Computed values

## Sc₂ZrCo₃ (space group P4/mmm, #123)
vdW-DF-cx results
remark: doubtful
density of states within about 0.2 eV of the Fermi level: 0.712 states/eV per atom
spin polarisation near the Fermi level: 9.79 %

## Sc₂PSe (space group Pmmn, #59)
DFT-PBEsol results
bulk modulus: 95 GPa

## Ga2Al4P5As (space group Cm), +3% biaxial strain in the (001) plane, other dimensions held
DFT (r2SCAN) results
calculated smallest direct gap: 2.095 eV

## Sn3CdS4 (space group Pm-3m)
LDA+SOC results
density of states within about 0.2 eV of the Fermi level: 0.168 states/eV per atom

## Rh₈Ni (space group I4/mmm, #139), under an applied pressure of 4 GPa
DFT-PBEsol results
volume: 13.0 Å³ per atom

## Li2PtH6 (space group Fm-3m), +1% uniaxial strain along [110]
DFT (r2SCAN) results
volume: 8.2 Å³ per atom

## SrMg₅ (space group P6/mmm, #191)
LDA+U results
volume: 26.3 Å³ per atom

## ZrTiPd2Si2 (space group R3m), +2.4% biaxial strain in the (11-20) plane
hybrid DFT (HSE06) results
lattice constant a: 4.252 Å
lattice constant c: 21.12 Å
density: 6.286 g/cm³
mean distance to the nearest neighbour: 2.548 Å
shortest distance from Si to its first shell of neighbours: 2.523 Å
longest distance from Si to its first shell of neighbours: 3.060 Å